Calculated properties

Calculations on NbFeB3 (Cmcm) with r2SCAN meta-GGA yield a volume of 8.8 Å³ per atom.
With r2SCAN meta-GGA, we obtain for ZnPdCa (P-62m, hexagonal) a volume of 19.8 Å³ per atom.
Calculations on SmNdCs2Se4 (P2/m, monoclinic) with r2SCAN+rVV10 yield a volume of 33.7 Å³ per atom.
With r2SCAN meta-GGA, we obtain for Rh3LaP2 (C2/m, monoclinic) a volume of 16.2 Å³ per atom.
With r2SCAN meta-GGA, we obtain for Mn2DyGe2 (I4/mmm, tetragonal) a volume of 18.0 Å³ per atom.
With r2SCAN meta-GGA, we obtain for TiNb6In (Pm-3) a volume of 18.3 Å³ per atom.
With r2SCAN meta-GGA, we obtain for Pd3NiHf3As4 (Pm, monoclinic) a volume of 17.5 Å³ per atom.
Calculations on MnNiSbO6 (P-31c, trigonal) with r2SCAN+U yield a volume of 10.4 Å³ per atom.